Compound  System  Theory  Remark  Adsorption energy difference from the bare surface (positive if weaker) [eV]
H₂O* on (CH₃)₃CN-precovered Mo(321), 3.0 (CH₃)₃CN nm⁻²  slab area 1.67 × 10⁻¹⁴ cm² per cell  RPBE//rev-vdW-DF2  the same calculation in rev-vdW-DF2 missed its lab check on clean surfaces; the layer rearranges into a lower form than its reference; the search may have missed a lower arrangement of the layer; the clean surface's cell may differ in width  0.28
atomic Si adsorbed on Si-terminated C54-TiSi2(111) precovered with 8.8 Si per nm²  slab area 1.82 × 10⁻¹⁴ cm² per cell  rev-vdW-DF2  this method missed its lab check on clean surfaces; the surface itself rearranges; the search may have missed a lower arrangement of the layer; the clean surface's cell may differ in width  -0.19